Compound  Symmetry  Theory  Result
Ho2Re3Si5  P4/mnc  r²SCAN  nearest neighbours (Re–Si) 2.46 Å; nearest neighbours (Ho–Si) 2.83 Å
Bi₄Pb₇Se₁₃  C2/m, monoclinic  r2SCAN+rVV10  nearest neighbours (Bi–Se) 2.77 Å; nearest neighbours (Pb–Se) 2.89 Å
CaYPdPt  Amm2  r²SCAN  nearest neighbours (Pd–Pt) 2.80 Å; nearest neighbours (Ca–Pt) 2.96 Å; nearest neighbours (Y–Pt) 2.96 Å
MoW₃Nb₂  Imma, orthorhombic  r²SCAN  nearest neighbours (W–Mo) 2.74 Å; nearest neighbours (Nb–W) 2.77 Å
C₈H₂₄FeGe₄N₂S₁₀  I4̄, tetragonal  r2SCAN+rVV10  nearest neighbours (H–C) 1.09 Å; nearest neighbours (N–C) 1.49 Å; nearest neighbours (Ge–S) 2.17 Å; nearest neighbours (Fe–S) 2.31 Å
AuPdIrLa₂  P4/nmm, tetragonal  r²SCAN  nearest neighbours (La–Ir) 2.71 Å; nearest neighbours (Pd–Au) 2.81 Å
V₄ZrHf  F222, orthorhombic  r²SCAN  nearest neighbours (V–V) 2.54 Å; nearest neighbours (Zr–V) 2.90 Å; nearest neighbours (Hf–V) 2.91 Å
AuAg₅  Amm2, orthorhombic  r²SCAN  nearest neighbours (Ag–Ag) 2.89 Å; nearest neighbours (Au–Au) 2.90 Å
LaZrSn  I4/mmm  r²SCAN  nearest neighbours (Zr–Sn) 3.09 Å; nearest neighbours (La–Sn) 3.32 Å
V₁₂Zn₆MgO₂₄  P1, triclinic  r2SCAN+U  nearest neighbours (Zn–O) 1.89 Å; nearest neighbours (V–O) 1.94 Å; nearest neighbours (Mg–O) 2.06 Å
In₄Pt₂La₅  Pbam, orthorhombic  r²SCAN  nearest neighbours (La–Pt) 2.99 Å; nearest neighbours (Pt–In) 3.00 Å; nearest neighbours (La–In) 3.39 Å
K₃PS₃  P2₁3, cubic  r2SCAN+rVV10  nearest neighbours (P–S) 2.14 Å; nearest neighbours (K–S) 3.10 Å
RbNa2BN2  I4/mmm  r²SCAN  nearest neighbours (B–N) 1.35 Å; nearest neighbours (Na–N) 2.46 Å; nearest neighbours (Rb–B) 3.07 Å
La4As3Se  I4/mmm  r2SCAN+rVV10  nearest neighbours (La–As) 3.03 Å; nearest neighbours (La–Se) 3.07 Å
SrMg2Zn6  Immm  r²SCAN  nearest neighbours (Zn–Zn) 2.43 Å; nearest neighbours (Mg–Zn) 2.74 Å; nearest neighbours (Sr–Zn) 3.14 Å
FeBa₂Cl₆  P2₁/c, monoclinic  r2SCAN+U+rVV10  nearest neighbours (Fe–Cl) 2.42 Å; nearest neighbours (Ba–Cl) 3.08 Å
InPt₆V  P4/mmm, tetragonal  r²SCAN  nearest neighbours (Pt–Pt) 2.73 Å; nearest neighbours (V–Pt) 2.73 Å; nearest neighbours (Pt–In) 2.79 Å
Al₃NiNb₂  P6₃/mmc, hexagonal  r²SCAN  nearest neighbours (Ni–Al) 2.45 Å; nearest neighbours (Nb–Nb) 2.81 Å
Y₂ErDyN₄  P2/m, monoclinic  r²SCAN  nearest neighbours (Er–N) 2.43 Å; nearest neighbours (Dy–N) 2.44 Å; nearest neighbours (Y–N) 2.44 Å
Pd₆LaCa₈  R3̄, rhombohedral  r²SCAN  nearest neighbours (La–Pd) 2.94 Å; nearest neighbours (Ca–Pd) 2.99 Å
C19H12Cl2N2O4  P-1  r2SCAN+rVV10  nearest neighbours (H–O) 1.03 Å; nearest neighbours (C–H) 1.08 Å; nearest neighbours (O–N) 1.23 Å; nearest neighbours (C–N) 1.29 Å; nearest neighbours (C–O) 1.32 Å; nearest neighbours (C–C) 1.38 Å
ZrSc₂Cs₂S₆  C2/m, monoclinic  r2SCAN+rVV10  nearest neighbours (Zr–S) 2.57 Å; nearest neighbours (Sc–S) 2.59 Å; nearest neighbours (Cs–S) 3.43 Å
Zn₅Cu₂Ca  Immm, orthorhombic  r²SCAN  nearest neighbours (Cu–Zn) 2.39 Å; nearest neighbours (Ca–Cu) 3.03 Å
Ca₃CuNi₂P₄O₁₆  C2/c, monoclinic  r2SCAN+U  nearest neighbours (P–O) 1.51 Å; nearest neighbours (Cu–O) 1.94 Å; nearest neighbours (Ni–O) 1.98 Å; nearest neighbours (Ca–O) 2.28 Å